Relaxed structures from a DFT study of Ti substituting for Al at the coincidence interface of NiAl(110) with two sheets of graphene

They can include metastable forms and reference structures, such as a clean host or a free molecule. Learned potentials proposed many of the starting structures, and made any amorphous part.

A periodic cell (Al63Ni64Ti), relaxed in r2SCAN+rVV10:
128
Lattice="11.4287 0 0 0 11.4287 0 0 0 11.4287" pbc="T T T"
Ni 5.716 5.716 0.002
Ni 8.57 5.716 0.002
Ni 5.715 8.569 0.002
Ni 8.569 8.57 0.002
Ti 1.428 1.429 1.429
Al 4.305 1.429 1.428
Al 7.142 1.429 1.429
Al 9.979 1.428 1.43
Al 1.428 4.306 1.429
Al 4.285 4.285 1.429
Al 7.142 4.285 1.429
Al 10 4.286 1.43
Al 1.428 7.143 1.429
Al 4.284 7.143 1.429
Al 7.142 7.143 1.429
Al 10 7.143 1.43
Al 1.427 9.98 1.429
Al 4.284 10 1.429
Al 7.142 10 1.429
Al 9.999 10.001 1.429
Ni 2.861 2.86 2.862
Ni 5.721 2.863 2.864
Ni 8.563 2.863 2.864
Ni 11.424 2.862 2.864
Ni 2.863 5.722 2.865
Ni 5.715 5.716 2.856
Ni 8.569 5.717 2.856
Ni 11.422 5.722 2.864
Ni 2.862 8.564 2.864
Ni 5.714 8.57 2.857
Ni 8.568 8.57 2.856
Ni 11.422 8.564 2.864
Ni 2.86 11.423 2.861
Ni 5.721 11.423 2.864
Ni 8.562 11.422 2.864
Ni 11.422 11.424 2.863
Al 1.427 1.428 4.306
Al 4.285 1.428 4.286
Al 7.142 1.428 4.286
Al 9.999 1.428 4.286
Al 1.428 4.285 4.286
Al 4.291 4.292 4.292
Al 7.142 4.29 4.29
Al 9.993 4.292 4.292
Al 1.427 7.143 4.286
Al 4.289 7.143 4.291
Al 7.142 7.143 4.288
Al 9.995 7.143 4.29
Al 1.427 10 4.286
Al 4.291 9.995 4.292
Al 7.142 9.996 4.291
Al 9.993 9.994 4.292
Ni 5.715 0.001 5.717
Ni 8.569 0.002 5.717
Ni 2.862 2.863 5.722
Ni 5.715 2.856 5.717
Ni 8.569 2.856 5.716
Ni 11.422 2.863 5.723
Ni 0 5.715 5.718
Ni 2.854 5.716 5.717
Ni 5.714 5.715 5.715
Ni 8.57 5.715 5.716
Ni 0.001 8.569 5.717
Ni 2.855 8.57 5.716
Ni 5.714 8.57 5.715
Ni 8.57 8.571 5.716
Ni 2.862 11.423 5.723
Ni 11.422 11.423 5.723
Al 1.428 1.429 7.144
Al 4.285 1.428 7.143
Al 7.142 1.429 7.144
Al 9.999 1.429 7.144
Al 1.428 4.285 7.144
Al 4.289 4.29 7.144
Al 7.142 4.288 7.144
Al 9.995 4.29 7.144
Al 1.428 7.143 7.144
Al 4.287 7.143 7.143
Al 7.142 7.143 7.144
Al 9.997 7.143 7.144
Al 1.427 10.001 7.143
Al 4.29 9.996 7.143
Al 7.142 9.998 7.144
Al 9.995 9.995 7.144
Ni 5.715 0.002 8.571
Ni 8.569 0.001 8.57
Ni 2.862 2.863 8.564
Ni 5.714 2.855 8.57
Ni 8.569 2.856 8.571
Ni 11.422 2.863 8.564
Ni 0 5.715 8.571
Ni 2.855 5.716 8.57
Ni 5.714 5.715 8.571
Ni 8.57 5.715 8.572
Ni 0.001 8.57 8.57
Ni 2.855 8.57 8.569
Ni 5.714 8.571 8.571
Ni 8.57 8.571 8.572
Ni 2.862 11.423 8.564
Ni 11.422 11.423 8.565
Al 1.428 1.429 9.981
Al 4.285 1.429 10.001
Al 7.142 1.429 10.001
Al 9.999 1.43 10.001
Al 1.428 4.285 10.001
Al 4.291 4.292 9.995
Al 7.142 4.29 9.996
Al 9.993 4.291 9.995
Al 1.428 7.143 10.001
Al 4.289 7.143 9.997
Al 7.142 7.143 9.999
Al 9.995 7.143 9.996
Al 1.427 10 10.001
Al 4.291 9.994 9.995
Al 7.142 9.996 9.997
Al 9.993 9.994 9.995
Ni 2.862 2.862 11.425
Ni 5.722 2.863 11.423
Ni 8.563 2.863 11.423
Ni 11.424 2.862 11.426
Ni 2.862 5.722 11.423
Ni 11.422 5.722 11.423
Ni 2.862 8.564 11.423
Ni 11.421 8.563 11.422
Ni 2.86 11.423 11.424
Ni 5.721 11.423 11.423
Ni 8.563 11.422 11.423
Ni 11.423 11.426 11.425

A periodic cell (Al53C80Ni54Ti), relaxed in r2SCAN+rVV10 with the first 58 atoms held:
188
Lattice="8.5725 0 0 0 12.1234 0 -4.1205 0 20.717" pbc="T T T"
C -2.242 1.199 15.523
C -0.816 1.199 15.523
C 2.044 1.199 15.521
C 3.47 1.199 15.521
C -2.959 2.412 15.52
C -0.099 2.412 15.523
C 1.327 2.412 15.523
C 4.187 2.412 15.52
C -2.242 3.624 15.518
C -0.817 3.624 15.521
C 2.045 3.624 15.52
C 3.47 3.624 15.517
C -2.959 4.836 15.518
C -0.098 4.836 15.52
C 1.327 4.836 15.518
C 4.188 4.836 15.517
C -2.242 6.049 15.521
C -0.816 6.049 15.519
C 2.044 6.049 15.517
C 3.47 6.049 15.518
C -2.959 7.262 15.518
C -0.098 7.261 15.52
C 1.327 7.261 15.518
C 4.188 7.262 15.517
C -2.242 8.473 15.518
C -0.817 8.473 15.521
C 2.045 8.473 15.52
C 3.47 8.473 15.517
C -2.959 9.685 15.52
C -0.099 9.686 15.523
C 1.327 9.686 15.523
C 4.187 9.686 15.52
C -2.242 10.898 15.523
C -0.816 10.898 15.523
C 2.044 10.899 15.521
C 3.47 10.899 15.521
C -2.96 12.11 15.522
C -0.098 12.11 15.523
C 1.327 12.11 15.521
C 4.188 12.11 15.52
Al -2.02 2.006 19.077
Al 0.838 2.009 19.075
Al 3.696 2.007 19.075
Al -2.019 6.049 19.073
Al 0.839 6.049 19.079
Al 3.695 6.049 19.073
Al -2.02 10.091 19.077
Al 0.838 10.088 19.075
Al 3.696 10.09 19.075
Ni -3.449 4.03 19.255
Ni -0.593 4.028 19.253
Ni 2.267 4.027 19.254
Ni -3.449 8.068 19.255
Ni -0.593 8.07 19.253
Ni 2.267 8.07 19.254
Ni -3.45 12.11 19.255
Ni -0.588 12.11 19.254
Ni 2.263 12.11 19.255
Al 2.1 4.028 0.45
Al 7.816 4.029 0.45
Al 2.1 8.069 0.45
Al 7.816 8.069 0.45
Al 2.101 12.111 0.449
Al 7.815 12.11 0.45
Ni 0.671 2.008 0.473
Ni 3.53 2.006 0.474
Ni 6.387 2.006 0.473
Al 4.958 4.027 0.451
Ni 0.672 6.049 0.476
Ni 3.53 6.049 0.476
Ni 6.386 6.049 0.476
Al 4.958 8.07 0.451
Ni 0.672 10.089 0.473
Ni 3.529 10.091 0.474
Ni 6.387 10.091 0.474
Al 4.958 12.11 0.452
Al 2.101 2.007 2.482
Al 4.958 2.009 2.484
Al 7.815 2.007 2.482
Ni 0.672 4.026 2.468
Ni 3.527 4.028 2.463
Ni 6.389 4.027 2.463
Al 2.099 6.049 2.483
Al 4.958 6.049 2.496
Al 7.817 6.049 2.483
Ni 0.672 8.071 2.468
Ni 3.527 8.07 2.463
Ni 6.389 8.07 2.463
Al 2.101 10.09 2.482
Al 4.958 10.088 2.484
Al 7.815 10.09 2.482
Ni 0.672 12.11 2.465
Ni 3.528 12.11 2.466
Ni 6.388 12.11 2.466
Ni 0.672 2.008 4.509
Ni 3.527 1.999 4.508
Ni 6.39 1.999 4.508
Al -0.759 4.029 4.501
Al 2.103 4.03 4.501
Al 4.958 4.025 4.499
Ni 0.672 6.049 4.508
Ni 3.526 6.049 4.527
Ni 6.39 6.048 4.527
Al -0.759 8.068 4.501
Al 2.103 8.068 4.501
Al 4.958 8.072 4.499
Ni 0.671 10.089 4.509
Ni 3.527 10.098 4.508
Ni 6.389 10.098 4.508
Al -0.755 12.111 4.495
Al 2.099 12.11 4.494
Al 4.958 12.11 4.494
Al -0.751 1.998 6.528
Al 2.096 1.999 6.527
Al 4.958 2.008 6.528
Ni 0.671 4.018 6.511
Ni 3.519 4.021 6.517
Ni 6.397 4.021 6.517
Al -0.74 6.049 6.544
Al 2.083 6.048 6.546
Ni 0.672 8.079 6.512
Ni 3.519 8.075 6.517
Ni 6.397 8.076 6.517
Al -0.751 10.099 6.527
Al 2.096 10.099 6.527
Al 4.958 10.09 6.528
Ni 0.673 12.11 6.505
Ni 3.531 12.11 6.509
Ni 6.385 12.11 6.508
Ti 4.958 6.049 6.604
Ni 0.674 2.003 8.446
Ni 3.522 1.993 8.442
Ni 6.392 1.996 8.441
Ni 0.673 10.094 8.446
Ni 3.522 10.104 8.442
Ni 6.393 10.102 8.441
Ni 0.668 6.049 8.474
Ni 3.522 6.049 8.496
Ni 6.398 6.048 8.493
Al -0.754 4.018 8.633
Al 2.099 4.021 8.627
Al 4.958 3.992 8.64
Al -0.755 8.079 8.632
Al 2.098 8.076 8.628
Al 4.958 8.105 8.64
Al -0.75 12.111 8.624
Al 2.093 12.11 8.629
Al 4.959 12.11 8.628
C -1.539 0.021 12.182
C 1.323 0.021 12.178
C 2.747 0.021 12.177
C 5.609 0.021 12.183
C -0.82 1.234 12.183
C 0.604 1.234 12.18
C 3.466 1.234 12.18
C 4.89 1.234 12.183
C -1.54 2.445 12.183
C 1.323 2.446 12.181
C 2.747 2.446 12.181
C 5.61 2.445 12.184
C -0.821 3.658 12.182
C 0.604 3.658 12.182
C 3.466 3.658 12.182
C 4.89 3.658 12.18
C -1.539 4.871 12.183
C 1.322 4.87 12.181
C 2.747 4.87 12.179
C 5.609 4.871 12.183
C -0.82 6.083 12.185
C 0.604 6.083 12.18
C 3.466 6.083 12.179
C 4.89 6.083 12.183
C -1.539 7.295 12.183
C 1.323 7.295 12.18
C 2.747 7.295 12.179
C 5.609 7.295 12.182
C -0.821 8.508 12.181
C 0.604 8.508 12.181
C 3.466 8.508 12.181
C 4.891 8.508 12.18
C -1.54 9.72 12.182
C 1.323 9.72 12.18
C 2.747 9.72 12.181
C 5.609 9.72 12.183
C -0.82 10.932 12.182
C 0.604 10.932 12.179
C 3.466 10.931 12.18
C 4.89 10.932 12.182

A periodic cell (Al53C80Ni54Ti), relaxed in r2SCAN+rVV10 with the first 58 atoms held:
188
Lattice="8.5725 0 0 0 12.1234 0 -4.1205 0 20.717" pbc="T T T"
C -2.242 1.199 15.523
C -0.816 1.199 15.523
C 2.044 1.199 15.521
C 3.47 1.199 15.521
C -2.959 2.412 15.52
C -0.099 2.412 15.523
C 1.327 2.412 15.523
C 4.187 2.412 15.52
C -2.242 3.624 15.518
C -0.817 3.624 15.521
C 2.045 3.624 15.52
C 3.47 3.624 15.517
C -2.959 4.836 15.518
C -0.098 4.836 15.52
C 1.327 4.836 15.518
C 4.188 4.836 15.517
C -2.242 6.049 15.521
C -0.816 6.049 15.519
C 2.044 6.049 15.517
C 3.47 6.049 15.518
C -2.959 7.262 15.518
C -0.098 7.261 15.52
C 1.327 7.261 15.518
C 4.188 7.262 15.517
C -2.242 8.473 15.518
C -0.817 8.473 15.521
C 2.045 8.473 15.52
C 3.47 8.473 15.517
C -2.959 9.685 15.52
C -0.099 9.686 15.523
C 1.327 9.686 15.523
C 4.187 9.686 15.52
C -2.242 10.898 15.523
C -0.816 10.898 15.523
C 2.044 10.899 15.521
C 3.47 10.899 15.521
C -2.96 12.11 15.522
C -0.098 12.11 15.523
C 1.327 12.11 15.521
C 4.188 12.11 15.52
Al -2.02 2.006 19.077
Al 0.838 2.009 19.075
Al 3.696 2.007 19.075
Al -2.019 6.049 19.073
Al 0.839 6.049 19.079
Al 3.695 6.049 19.073
Al -2.02 10.091 19.077
Al 0.838 10.088 19.075
Al 3.696 10.09 19.075
Ni -3.449 4.03 19.255
Ni -0.593 4.028 19.253
Ni 2.267 4.027 19.254
Ni -3.449 8.068 19.255
Ni -0.593 8.07 19.253
Ni 2.267 8.07 19.254
Ni -3.45 12.11 19.255
Ni -0.588 12.11 19.254
Ni 2.263 12.11 19.255
Al 2.101 4.029 0.45
Al 4.957 4.029 0.449
Al 2.101 8.069 0.45
Al 4.957 8.069 0.449
Al 2.101 12.11 0.449
Ni 0.672 2.006 0.474
Ni 3.529 2.008 0.473
Ni 6.386 2.006 0.474
Al 7.815 4.027 0.452
Ni 0.67 6.049 0.476
Ni 3.529 6.049 0.477
Ni 6.389 6.049 0.476
Al 7.816 8.071 0.452
Ni 0.672 10.092 0.474
Ni 3.53 10.089 0.473
Ni 6.386 10.091 0.474
Al 4.958 12.111 0.451
Al 7.815 12.111 0.451
Al 2.1 2.007 2.482
Al 4.958 2.008 2.482
Al 7.815 2.01 2.484
Ni 0.674 4.027 2.463
Ni 3.529 4.027 2.468
Ni 6.384 4.028 2.463
Al 2.101 6.049 2.483
Al 4.957 6.049 2.483
Al 7.816 6.049 2.496
Ni 0.674 8.07 2.463
Ni 3.529 8.071 2.468
Ni 6.384 8.07 2.463
Al 2.1 10.09 2.482
Al 4.959 10.09 2.482
Al 7.815 10.088 2.484
Ni 0.673 12.111 2.466
Ni 3.529 12.111 2.465
Ni 6.386 12.111 2.466
Ni 0.674 2 4.508
Ni 3.529 2.009 4.509
Ni 6.384 2 4.508
Al -0.757 4.026 4.499
Al 2.098 4.03 4.501
Al 4.96 4.03 4.501
Ni 0.675 6.049 4.527
Ni 3.529 6.049 4.508
Ni 6.383 6.05 4.526
Al -0.757 8.073 4.499
Al 2.098 8.068 4.501
Al 4.96 8.069 4.501
Ni 0.674 10.099 4.508
Ni 3.529 10.09 4.509
Ni 6.384 10.099 4.509
Al -0.757 12.111 4.494
Al 2.102 12.111 4.495
Al 4.956 12.111 4.495
Al -0.757 2.008 6.528
Al 2.105 1.999 6.527
Al 4.953 1.999 6.527
Ni 0.681 4.022 6.518
Ni 3.529 4.019 6.512
Ni 6.376 4.022 6.517
Al 2.117 6.05 6.546
Al 4.941 6.049 6.544
Ni 0.681 8.077 6.517
Ni 3.53 8.08 6.512
Ni 6.376 8.077 6.518
Al -0.756 10.09 6.528
Al 2.105 10.1 6.527
Al 4.952 10.1 6.528
Ni 0.67 12.111 6.509
Ni 3.528 12.111 6.505
Ni 6.389 12.111 6.508
Ti -0.757 6.05 6.604
Ni 0.679 1.995 8.443
Ni 3.528 2.004 8.446
Ni 6.38 1.996 8.442
Ni 0.68 10.104 8.443
Ni 3.527 10.095 8.446
Ni 6.381 10.102 8.441
Ni 0.678 6.049 8.497
Ni 3.532 6.05 8.474
Ni 6.376 6.05 8.493
Al -0.757 3.993 8.64
Al 2.103 4.022 8.628
Al 4.955 4.02 8.633
Al -0.757 8.106 8.64
Al 2.103 8.077 8.628
Al 4.955 8.08 8.633
Al -0.758 12.111 8.627
Al 2.108 12.112 8.63
Al 4.951 12.111 8.626
C -1.592 0.013 12.186
C 1.269 0.013 12.182
C 2.694 0.013 12.181
C 5.556 0.013 12.186
C -0.874 1.225 12.186
C 0.551 1.225 12.183
C 3.413 1.226 12.183
C 4.837 1.225 12.186
C -1.593 2.437 12.186
C 1.27 2.437 12.184
C 2.694 2.437 12.184
C 5.556 2.437 12.187
C -0.874 3.649 12.183
C 0.551 3.649 12.183
C 3.412 3.649 12.185
C 4.837 3.649 12.184
C -1.592 4.862 12.185
C 1.27 4.862 12.182
C 2.694 4.862 12.183
C 5.556 4.862 12.187
C -0.873 6.074 12.185
C 0.55 6.074 12.181
C 3.413 6.074 12.184
C 4.837 6.074 12.188
C -1.592 7.286 12.185
C 1.27 7.287 12.182
C 2.694 7.286 12.183
C 5.556 7.286 12.187
C -0.874 8.499 12.183
C 0.551 8.499 12.183
C 3.412 8.499 12.185
C 4.837 8.499 12.184
C -1.593 9.712 12.185
C 1.27 9.711 12.184
C 2.694 9.711 12.184
C 5.556 9.712 12.187
C -0.874 10.923 12.186
C 0.551 10.923 12.183
C 3.413 10.923 12.183
C 4.837 10.923 12.186

A periodic cell (Al53C80Ni54Ti), relaxed in r2SCAN+rVV10 with the first 58 atoms held:
188
Lattice="8.5725 0 0 0 12.1234 0 -4.1205 0 20.717" pbc="T T T"
C -2.242 1.199 15.523
C -0.816 1.199 15.523
C 2.044 1.199 15.521
C 3.47 1.199 15.521
C -2.959 2.412 15.52
C -0.099 2.412 15.523
C 1.327 2.412 15.523
C 4.187 2.412 15.52
C -2.242 3.624 15.518
C -0.817 3.624 15.521
C 2.045 3.624 15.52
C 3.47 3.624 15.517
C -2.959 4.836 15.518
C -0.098 4.836 15.52
C 1.327 4.836 15.518
C 4.188 4.836 15.517
C -2.242 6.049 15.521
C -0.816 6.049 15.519
C 2.044 6.049 15.517
C 3.47 6.049 15.518
C -2.959 7.262 15.518
C -0.098 7.261 15.52
C 1.327 7.261 15.518
C 4.188 7.262 15.517
C -2.242 8.473 15.518
C -0.817 8.473 15.521
C 2.045 8.473 15.52
C 3.47 8.473 15.517
C -2.959 9.685 15.52
C -0.099 9.686 15.523
C 1.327 9.686 15.523
C 4.187 9.686 15.52
C -2.242 10.898 15.523
C -0.816 10.898 15.523
C 2.044 10.899 15.521
C 3.47 10.899 15.521
C -2.96 12.11 15.522
C -0.098 12.11 15.523
C 1.327 12.11 15.521
C 4.188 12.11 15.52
Al -2.02 2.006 19.077
Al 0.838 2.009 19.075
Al 3.696 2.007 19.075
Al -2.019 6.049 19.073
Al 0.839 6.049 19.079
Al 3.695 6.049 19.073
Al -2.02 10.091 19.077
Al 0.838 10.088 19.075
Al 3.696 10.09 19.075
Ni -3.449 4.03 19.255
Ni -0.593 4.028 19.253
Ni 2.267 4.027 19.254
Ni -3.449 8.068 19.255
Ni -0.593 8.07 19.253
Ni 2.267 8.07 19.254
Ni -3.45 12.11 19.255
Ni -0.588 12.11 19.254
Ni 2.263 12.11 19.255
Al 4.958 4.028 0.449
Al 7.815 4.028 0.45
Al 4.958 8.069 0.449
Al 7.815 8.069 0.45
Al 7.814 12.11 0.45
Ni 0.671 2.009 0.473
Ni 3.53 2.009 0.474
Ni 6.387 2.007 0.473
Al 2.101 4.028 0.45
Ni 0.672 6.047 0.473
Ni 3.529 6.047 0.473
Ni 6.387 6.049 0.473
Al 2.101 8.068 0.452
Ni 0.673 10.09 0.476
Ni 3.528 10.089 0.477
Ni 6.387 10.089 0.477
Al 2.101 12.111 0.451
Al 4.958 12.11 0.451
Al 2.1 2.005 2.484
Al 4.958 2.007 2.482
Al 7.816 2.007 2.482
Ni 0.671 4.028 2.466
Ni 3.53 4.028 2.466
Ni 6.387 4.028 2.465
Al 2.101 6.05 2.484
Al 4.957 6.048 2.482
Al 7.816 6.048 2.482
Ni 0.669 8.068 2.463
Ni 3.532 8.068 2.463
Ni 6.387 8.067 2.468
Al 2.101 10.089 2.496
Al 4.959 10.089 2.484
Al 7.814 10.089 2.484
Ni 0.669 12.111 2.463
Ni 3.532 12.111 2.463
Ni 6.387 12.112 2.469
Ni 0.669 2.015 4.508
Ni 3.532 2.015 4.507
Ni 6.386 2.006 4.509
Al -0.758 4.027 4.494
Al 2.101 4.027 4.494
Al 4.959 4.027 4.494
Ni 0.669 6.039 4.507
Ni 3.532 6.04 4.508
Ni 6.387 6.048 4.509
Al -0.755 8.07 4.501
Al 2.101 8.065 4.499
Al 4.956 8.07 4.501
Ni 0.668 10.089 4.527
Ni 3.533 10.089 4.527
Ni 6.387 10.089 4.508
Al -0.755 12.108 4.501
Al 2.1 12.113 4.499
Al 4.956 12.108 4.501
Al -0.761 2.016 6.528
Al 2.101 2.006 6.527
Al 4.963 2.016 6.527
Ni 0.674 4.027 6.508
Ni 3.527 4.027 6.508
Ni 6.387 4.027 6.505
Al -0.762 6.039 6.526
Al 2.1 6.048 6.529
Al 4.963 6.039 6.527
Ni 0.661 8.062 6.517
Ni 3.54 8.062 6.517
Ni 6.387 8.059 6.512
Al -0.774 10.089 6.546
Al 4.975 10.089 6.545
Ni 0.662 12.116 6.518
Ni 3.539 12.116 6.517
Ni 6.387 12.119 6.512
Ti 2.1 10.089 6.604
Ni 0.668 2.019 8.442
Ni 3.534 2.019 8.442
Ni 6.386 2.011 8.445
Ni 0.662 6.034 8.443
Ni 3.538 6.034 8.442
Ni 6.388 6.044 8.443
Ni 0.664 10.09 8.496
Ni 3.538 10.089 8.496
Ni 6.387 10.087 8.472
Al 2.1 0.021 8.642
Al -0.765 4.026 8.627
Al 2.101 4.029 8.626
Al 4.966 4.027 8.628
Al 2.101 8.031 8.636
Al -0.759 8.061 8.632
Al 4.961 8.06 8.633
Al -0.761 12.118 8.629
Al 4.962 12.118 8.63
C -0.858 1.152 12.186
C 0.566 1.153 12.183
C 3.428 1.153 12.183
C 4.853 1.152 12.186
C -1.577 2.364 12.183
C 1.285 2.364 12.182
C 2.709 2.364 12.183
C 5.572 2.364 12.184
C -0.858 3.577 12.18
C 0.567 3.576 12.181
C 3.428 3.576 12.181
C 4.853 3.577 12.18
C -1.577 4.79 12.181
C 1.285 4.789 12.179
C 2.71 4.789 12.179
C 5.571 4.79 12.181
C -0.858 6.001 12.183
C 0.566 6.001 12.179
C 3.429 6.001 12.18
C 4.852 6.001 12.183
C -1.577 7.213 12.183
C 1.285 7.213 12.181
C 2.71 7.213 12.18
C 5.571 7.213 12.184
C -0.858 8.426 12.183
C 0.567 8.426 12.182
C 3.428 8.426 12.183
C 4.853 8.426 12.183
C -1.577 9.639 12.187
C 1.285 9.639 12.182
C 2.709 9.639 12.182
C 5.572 9.639 12.188
C -0.858 10.85 12.187
C 0.566 10.85 12.182
C 3.429 10.85 12.182
C 4.853 10.85 12.187
C -1.577 12.063 12.187
C 1.285 12.063 12.181
C 2.71 12.063 12.18
C 5.571 12.063 12.187

A periodic cell (Al53C80Ni54Ti), relaxed in r2SCAN+rVV10 with the first 58 atoms held:
188
Lattice="8.5725 0 0 0 12.1234 0 -4.1205 0 20.717" pbc="T T T"
C -2.242 1.199 15.523
C -0.816 1.199 15.523
C 2.044 1.199 15.521
C 3.47 1.199 15.521
C -2.959 2.412 15.52
C -0.099 2.412 15.523
C 1.327 2.412 15.523
C 4.187 2.412 15.52
C -2.242 3.624 15.518
C -0.817 3.624 15.521
C 2.045 3.624 15.52
C 3.47 3.624 15.517
C -2.959 4.836 15.518
C -0.098 4.836 15.52
C 1.327 4.836 15.518
C 4.188 4.836 15.517
C -2.242 6.049 15.521
C -0.816 6.049 15.519
C 2.044 6.049 15.517
C 3.47 6.049 15.518
C -2.959 7.262 15.518
C -0.098 7.261 15.52
C 1.327 7.261 15.518
C 4.188 7.262 15.517
C -2.242 8.473 15.518
C -0.817 8.473 15.521
C 2.045 8.473 15.52
C 3.47 8.473 15.517
C -2.959 9.685 15.52
C -0.099 9.686 15.523
C 1.327 9.686 15.523
C 4.187 9.686 15.52
C -2.242 10.898 15.523
C -0.816 10.898 15.523
C 2.044 10.899 15.521
C 3.47 10.899 15.521
C -2.96 12.11 15.522
C -0.098 12.11 15.523
C 1.327 12.11 15.521
C 4.188 12.11 15.52
Al -2.02 2.006 19.077
Al 0.838 2.009 19.075
Al 3.696 2.007 19.075
Al -2.019 6.049 19.073
Al 0.839 6.049 19.079
Al 3.695 6.049 19.073
Al -2.02 10.091 19.077
Al 0.838 10.088 19.075
Al 3.696 10.09 19.075
Ni -3.449 4.03 19.255
Ni -0.593 4.028 19.253
Ni 2.267 4.027 19.254
Ni -3.449 8.068 19.255
Ni -0.593 8.07 19.253
Ni 2.267 8.07 19.254
Ni -3.45 12.11 19.255
Ni -0.588 12.11 19.254
Ni 2.263 12.11 19.255
Al 2.1 4.027 0.45
Al 4.958 4.028 0.45
Al 7.816 4.027 0.45
Al 2.1 8.069 0.45
Al 7.816 8.069 0.45
Al 2.101 12.109 0.449
Al 7.815 12.109 0.45
Ni 0.672 2.006 0.473
Ni 3.529 2.008 0.474
Ni 6.387 2.009 0.474
Ni 0.672 6.048 0.473
Ni 3.528 6.046 0.473
Ni 6.388 6.046 0.473
Al 4.958 8.067 0.451
Ni 0.672 10.089 0.477
Ni 3.532 10.089 0.476
Ni 6.385 10.089 0.476
Al 4.958 12.111 0.453
Al 2.101 2.007 2.482
Al 4.958 2.005 2.485
Al 7.815 2.006 2.482
Ni 0.672 4.027 2.465
Ni 3.528 4.027 2.466
Ni 6.388 4.027 2.466
Al 2.101 6.047 2.482
Al 4.958 6.049 2.484
Al 7.815 6.047 2.482
Ni 0.672 8.066 2.468
Ni 3.527 8.067 2.463
Ni 6.39 8.067 2.463
Al 2.099 10.088 2.483
Al 4.958 10.088 2.496
Al 7.817 10.089 2.483
Ni 0.672 12.111 2.468
Ni 3.526 12.11 2.464
Ni 6.39 12.11 2.464
Ni 0.671 2.006 4.51
Ni 3.527 2.014 4.509
Ni 6.389 2.014 4.508
Al -0.756 4.027 4.495
Al 2.099 4.026 4.495
Al 4.958 4.027 4.494
Ni 0.672 6.047 4.51
Ni 3.526 6.039 4.508
Ni 6.389 6.039 4.508
Al -0.759 8.069 4.501
Al 2.103 8.069 4.501
Al 4.958 8.065 4.499
Ni 0.672 10.088 4.508
Ni 3.526 10.088 4.526
Ni 6.39 10.088 4.527
Al -0.759 12.107 4.502
Al 2.102 12.108 4.501
Al 4.958 12.112 4.5
Al -0.752 2.014 6.528
Al 2.096 2.015 6.528
Al 4.958 2.005 6.529
Ni 0.671 4.026 6.505
Ni 3.532 4.026 6.509
Ni 6.385 4.026 6.509
Al -0.752 6.037 6.527
Al 2.096 6.038 6.529
Al 4.958 6.047 6.527
Ni 0.671 8.057 6.512
Ni 3.519 8.06 6.517
Ni 6.397 8.061 6.518
Al -0.739 10.088 6.546
Al 2.083 10.088 6.545
Ni 0.673 12.118 6.512
Ni 3.518 12.115 6.518
Ni 6.397 12.115 6.517
Ti 4.958 10.088 6.604
Ni 0.673 2.008 8.447
Ni 3.522 2.017 8.443
Ni 6.393 2.02 8.442
Ni 0.669 6.043 8.448
Ni 3.526 6.033 8.443
Ni 6.393 6.033 8.441
Ni 0.674 10.088 8.474
Ni 3.518 10.089 8.495
Ni 6.397 10.085 8.495
Al 4.96 0.02 8.638
Al -0.749 4.025 8.628
Al 2.093 4.027 8.624
Al 4.958 4.025 8.631
Al 4.958 8.032 8.64
Al -0.754 8.059 8.633
Al 2.099 8.056 8.629
Al -0.756 12.116 8.629
Al 2.098 12.117 8.635
C -0.841 1.198 12.183
C 0.584 1.198 12.18
C 3.446 1.198 12.181
C 4.87 1.198 12.183
C -1.56 2.409 12.18
C 1.303 2.409 12.178
C 2.727 2.409 12.179
C 5.589 2.409 12.181
C -0.841 3.622 12.176
C 0.584 3.622 12.176
C 3.446 3.622 12.178
C 4.87 3.622 12.177
C -1.559 4.835 12.178
C 1.302 4.834 12.175
C 2.727 4.834 12.175
C 5.589 4.835 12.179
C -0.84 6.046 12.181
C 0.583 6.046 12.176
C 3.446 6.046 12.177
C 4.87 6.046 12.181
C -1.559 7.258 12.182
C 1.303 7.259 12.178
C 2.727 7.259 12.178
C 5.589 7.258 12.182
C -0.841 8.471 12.182
C 0.584 8.471 12.181
C 3.445 8.471 12.181
C 4.87 8.471 12.179
C -1.56 9.684 12.184
C 1.303 9.684 12.183
C 2.727 9.684 12.181
C 5.589 9.684 12.183
C -0.84 10.896 12.186
C 0.584 10.895 12.183
C 3.446 10.895 12.181
C 4.87 10.896 12.183
C -1.559 12.108 12.184
C 1.302 12.108 12.181
C 2.727 12.108 12.18
C 5.589 12.108 12.184
